Calculated properties

AuGa5 (C2/m)
functional: r2SCAN meta-GGA
real part of the dielectric constant at a wavelength of 633 nm: -27
Im(ε) at 633 nm: 38